First-principles data

pristine (0001) facet of β-phase Si₃N₄, etch step Br2(g) → Br (on 1 N and 1 Si) + Br (on 1 Si) (Br2 breaking its Br-Br bond), supercell cross-section 1.50 nm²; r²SCAN+rVV10 (remark: the surface is metastable, as it has a lower form); ΔZPE‡ (relative to the adsorbed state) -0.01 eV; vibrational zero-point correction to the saddle-point energy relative to the infinitely separated reactants 0.02 eV; ZPE(adsorbed reactant state) − ZPE(separated reactants) 0.03 eV; ΔZPE_rxn (separated reactants → product) 0.03 eV
clean AlN(0001)-(2×2) surface with Al adatoms, reaction B(C2H5)3(g) → B(C2H5)2* + C2H5* (dissociative adsorption; B(C2H5)2 goes to the Al adatom and C2H5 to the Al rest atom) at an adatom and the nearest rest atom (bare Al and bare Al), slab area 1.00 nm² per cell; r²SCAN+rVV10; zero-point correction to the barrier height measured from the adsorbed reactants -0.07 eV; ΔE_ZPE of the TS, referenced to infinitely separated reactants -0.11 eV; vibrational zero-point contribution to the adsorption energy ΔE_ads in the pre-reaction complex -0.04 eV; ZPE contribution to the product energy relative to the separated reactants -0.06 eV
α-cristobalite SiO2(101) with 4.9 single silanols per nm², reaction O-Si(OMe)3* + H2O → O-Si(OH)(OMe)2* + MeOH (co-reactant's ligand exchange; following O-H* + Si(OMe)4 → O-Si(OMe)3* + MeOH; the grafted Si is bonded to one O of the surface), 1.63 nm² cell; r²SCAN+rVV10; zero-point correction to the barrier height measured from the adsorbed reactants -0.08 eV; ΔE_ZPE of the TS, referenced to infinitely separated reactants 0.02 eV; vibrational zero-point contribution to the adsorption energy ΔE_ads in the pre-reaction complex 0.10 eV; ZPE correction to the reaction energy from separated reactants to separated products 0.05 eV
amorphous HfO₂ film surface carrying 6.7 fluorine atoms per nm², ligand transfer F* + Ga(CH3)3 → CH3* + GaF(CH3)2, which hands CH3 to a top Hf atom (originally bonded to 5 F and 1 O), 1.19 nm^2 surface supercell; r²SCAN+rVV10 (remark: one patch of a glass that a learned potential made; the saddle may be that of another motion; the surface is metastable, as it has a lower form); zero-point energy correction to the activation barrier, relative to the adsorbed state -0.06 eV; change in zero-point energy from the separated reactants to the transition state 0.04 eV
Ge(100)-(2×1) saturated with coadsorbed OH and H (one of each per dimer, OH in a same-side arrangement along the row), etch step (*Ge)2(*GeH)Ge(OH) + H2O(g) → (*Ge)2Ge(OH)2 + *GeH2 (H2O breaking the Ge-Ge dimer bond), Ge with initial-state bonds to O at 1.80 Å and to Ge at 2.44, 2.45 and 2.51 Å, 2.51 Å bond cleaving, in a 1.28 nm² cell; r²SCAN+rVV10; ΔZPE‡ (relative to the adsorbed state) -0.03 eV; vibrational zero-point correction to the saddle-point energy relative to the infinitely separated reactants 0.07 eV; ZPE(adsorbed reactant state) − ZPE(separated reactants) 0.1 eV; ΔZPE_rxn (separated reactants → product) 0.00 eV
bare (110) facet of IrO₂, etch step CCl4(g) → CCl3 (on 1 Ir) + Cl (on 1 Ir), where the CCl3 is held only through its Cl, with no bond from its C to the surface (CCl4 breaking its C-Cl bond), 1.20 nm^2 surface supercell; r²SCAN+rVV10; zero-point energy correction to the activation barrier, relative to the adsorbed state -0.02 eV; change in zero-point energy from the separated reactants to the transition state 0.01 eV; ZPE contribution to the adsorption energy of the unreacted adsorbed state 0.04 eV
hydrogen-terminated silicon (110) with one Si-H bond per top-layer atom, etch step (*Si)(*SiH)2Si(OCH3) + HF(g) → (*Si)(*SiH)SiF(OCH3) + *SiH2 (HF breaking the Si-Si chain bond), supercell cross-section 1.25 nm²; r²SCAN+rVV10; ΔZPE‡ (relative to the adsorbed state) -0.15 eV; vibrational zero-point correction to the saddle-point energy relative to the infinitely separated reactants -0.07 eV; ZPE(adsorbed reactant state) − ZPE(separated reactants) 0.08 eV; ΔZPE_rxn (separated reactants → product) 0.04 eV
otherwise clean Si0.5Ge0.5(001)-2×1, strained to the lattice of Si (−2.0%), reaction SnH2* → SnH* + H* (decomposition of an adsorbed fragment; the group's H moves to a surface Si atom that is two bonds from its site) bridging the two atoms of one dimer (Si and Si), 2.36 nm² cell; r²SCAN+rVV10 (remark: one random arrangement of the alloy); zero-point vibrational energy correction to the barrier height -0.07 eV; ΔE_ZPE of the reaction 0.03 eV
(111) BaF₂, ligand transfer F* + BCl3 → Cl* + BFCl2, which hands Cl to a top Ba atom (originally bonded to 7 F), 1.48 nm^2 surface supercell; r²SCAN+rVV10 (remark: the saddle may be that of another motion); zero-point energy correction to the activation barrier, relative to the adsorbed state 0.00 eV; change in zero-point energy from the separated reactants to the transition state 0.03 eV
H-covered InN(000-1), reaction GaCH3(g) + H* → GaH(CH3)* (insertion in a surface bond) at a surface N atom, H on three top atoms in four, 1.30 nm² cell; r²SCAN+rVV10; ΔZPE‡ (transition state minus adsorbed state) -0.17 eV; ZPE contribution to the saddle-point energy relative to the separated reactants -0.11 eV; change in the pre-reaction adsorption energy on including ZPE 0.06 eV; change in zero-point energy from the separated reactants to the product -0.01 eV
bare Ta(110), reaction ZnEt* → Zn* + Et* (further dissociation; following ZnEt2 → ZnEt* + Et*; the grafted Zn is bonded to three Ta of the surface), 1.23 nm² cell; r²SCAN+rVV10; zero-point vibrational energy correction to the barrier height -0.05 eV; ΔE_ZPE of the reaction -0.14 eV
chlorinated α-Al₂O₃(0001) carrying 5.1 terminal Cl and 5.1 μ-OH groups per nm², reaction O-H* + AlCl3 → O-AlCl2* + HCl (first ligand exchange), slab area 1.37 nm² per cell; r²SCAN+rVV10; zero-point correction to the barrier height measured from the adsorbed reactants -0.04 eV; ΔE_ZPE of the TS, referenced to infinitely separated reactants -0.01 eV; vibrational zero-point contribution to the adsorption energy ΔE_ads in the pre-reaction complex 0.03 eV; ZPE correction to the reaction energy from separated reactants to separated products -0.13 eV
hydroxylated bixbyite In₂O₃(111) (3.4 bridging OH nm⁻²), reaction O-H* + O-GaEt2* → (O)2GaEt* + C2H6 (later ligand exchange; following O-H* + GaEt3 → O-GaEt2* + C2H6; the grafted Ga is bonded to one O and one OH of the surface), periodic surface cell, 1.78 nm²; r²SCAN+rVV10; zero-point vibrational energy correction to the barrier height -0.14 eV; zero-point correction to ΔE_rxn, to the separated products -0.05 eV
hydroxylated (0001) slab of hexagonal La₂O₃ bearing 10.0 OH per square nanometer of surface, reaction O-Zr(C5H5)(NMe2)2* + H2O → O-Zr(C5H5)(NMe2)(OH)* + HNMe2 (co-reactant's ligand exchange; following O-H* + ZrCp(NMe2)3 → O-Zr(C5H5)(NMe2)2* + HNMe2; the grafted Zr is bonded to one O and one OH of the surface), periodic surface cell, 1.20 nm²; r²SCAN+rVV10; ΔZPE‡ (transition state minus adsorbed state) -0.12 eV; ZPE contribution to the saddle-point energy relative to the separated reactants -0.01 eV; change in the pre-reaction adsorption energy on including ZPE 0.11 eV; ZPE correction to the reaction energy, separated reactants → separated products 0.08 eV
bare monoclinic WO3(001), etch step SF4(g) → F (on 1 W) + SF3 (on 1 O) (SF4 breaking its S-F bond), 1.08 nm² cell; r²SCAN+rVV10; zero-point energy correction to the activation barrier, relative to the adsorbed state -0.03 eV; change in zero-point energy from the separated reactants to the transition state 0.01 eV; ZPE contribution to the adsorption energy of the unreacted adsorbed state 0.04 eV; ΔE_ZPE for the reaction, from isolated reactants to product 0.03 eV
H-terminated Ge(001)-(2×1) except at the reaction site, reaction SiHCl3(g) → SiHCl2* + Cl* (dissociative adsorption; SiHCl2 goes to the Ge atom and Cl to the Sn atom) at neighbouring atoms of two dimers in one row (bare Ge and bare Sn), periodic surface cell, 2.56 nm²; r²SCAN+rVV10; ΔZPE‡ (transition state minus adsorbed state) -0.02 eV; ZPE contribution to the saddle-point energy relative to the separated reactants -0.01 eV; change in the pre-reaction adsorption energy on including ZPE 0.01 eV; change in zero-point energy from the separated reactants to the product 0.01 eV